Crystal, Symmetry, Case, Theory, Remark, Result
Ba5In2Sn, Fmmm, "Sb substituting for Sn, 1 in 4", r2SCAN, -, density of states within about 0.4 eV of the Fermi level 0.948 states/eV per atom
SnHfS₂Se₂, C2/m, "Cl_{S} center (next to 3 Sn), 1 in every 8 substituted", LAK, doubtful: it includes the strain energy of another functional's geometry, substitution energy -0.32 eV